* rutile TiO2, Ru incorporated on the Ti sublattice, Q = +2, S = 1, ~C2: HSE06 net spin on all the O atoms 0.58 electrons, net spin on all the Ru atoms 1.39 electrons, net spin on all the Ti atoms 0.04 electrons